## low-density amorphous InGaZnO4 (5.53 g/cm³), O atom (neighbours Zn at 1.91 Å (which has 3 O), Ga at 1.93 Å (4 O), Zn at 2.12 Å (4 O), In at 2.26 Å (5 O); 2.48 Å from the defect) at an O vacancy (charge +2; the missing O was bonded to 2 In and 1 Zn; nearest metals In at 2.2 Å, In at 2.4 Å, Zn at 2.6 Å, Zn at 3.7 Å and Zn at 3.7 Å)
LAK ΔSCF on r²SCAN geometries results
remark: not checked against measurements; a learned potential made the glass; without the cell's charged background, about 0.2 eV higher per unit of positive charge
EB(O 1s) − ⟨EB(O 1s, defect-free film)⟩: 0.67 eV